Simulation summary

Q³ α-cristobalite SiO2(101) surface (4.9 SiOH nm⁻²), band of the O-H stretch of OH bonded to Ru and Si (one mode per cell) at the reacting site after the step O-H* + RuCp2 → O-Ru(C5H5)* + CpH, supercell cross-section 1.6 nm²; r2SCAN+rVV10 (remark: not checked against measurements; the product may have lower forms); infrared intensity (per cell, field normal to the surface): 7.7 km/mol
silicon (100)-(2×1) surface with one NH2 group and one hydrogen atom per dimer and the groups lined up on one side of the row, band of the bend of SiH bonded to three Si (4 modes per cell) at the reacting site before the step N-H* + MoO2Cl2 → N-MoO2Cl* + HCl, supercell cross-section 1.2 nm²; PBEsol (remark: not checked against measurements); infrared intensity (per cell, field normal to the surface): 0.6 km/mol